DFT results

Crystal, Space group, Method, Volume [Å³/atom]
AgRh₂Te₄ (silver rhodium telluride), "Fd3̄m, No. 227", r²SCAN+rVV10, 25.2
Pd₃Au₄Zn intermetallic, "C2/m, No. 12", DFT (r2SCAN), 16.0
SrCaPd intermetallic, "Pnma, No. 62", DFT (r2SCAN), 30.5
Ti₂CoRhAs₂ (titanium cobalt rhodium arsenide), "Pm, No. 6", DFT (r2SCAN), 15.6
CsPbBiI₆ (cesium lead bismuth iodide), "P312, No. 149", r²SCAN+rVV10, 50.6
BaHfPt intermetallic, "P4/nmm, No. 129", DFT (r2SCAN), 28.4
Mg₂ZnGa intermetallic, "P4/mmm, No. 123", DFT (r2SCAN), 17.9
YFeAl11, C2/m, DFT (r2SCAN), 16.4